At the LDA level, Co2IrNiSi4 (Pmmm) shows a DOS within ~0.2 eV of EF of 0.535 states/eV per atom.

At the r²SCAN level, Ag8V (I4/mmm) (spins ferromagnetic) shows a net magnetic moment μ of 0.40 μB/atom.

At the PET-MAD-S 1.6 (machine-learned potential) level, CLa4SSe (Imma) shows a formation energy from the elements of -1.38 eV per atom.

According to TPSS, Mo (Im-3m) (-0.75% biaxial strain in the (111) plane) has a DOS within ~0.2 eV of EF of 0.603 states/eV per atom and a ⟨vF⟩ of 8.026 10⁵ m/s.